{"compound": "YRh5", "space_group": "P6/mmm, no. 191", "method": "DFT-r2SCAN", "theoretical density [g/cm³]": 10.04, "energy relative to the most stable decomposition products [meV/atom]": 79, "cohesive energy of the solid [eV per atom]": 5.54, "N(EF) [per eV per atom]": 1.16}